Computed values

formula & theory & result \\
\hline
AgAlTe$_{2}$(101)/cubic GaN(110) interface & r2SCAN+rVV10 & work of separation 0.792 J m⁻²; minimum interfacial distance 1.91 Å; interfacial dipole 0.261 eV \\
V(100)/PdHg(101) interface, coincidence cell 2 & r2SCAN+rVV10 & work of separation 3.18 J m⁻²; minimum interfacial distance 2.52 Å; contact potential difference -0.808 eV \\